Simulation summary

With HSE06 on r2SCAN+rVV10 geometries, we obtain for the (010) 180° DW in polar Pca21-phase ZrO2 (with the tetragonal pattern reversed and the polar layers in register, which is locally Pbca, strained across the polar axis by 0% along a and +1.5% along b) (remark: not checked against measurements) a γ_DW of 11.3 mJ/m².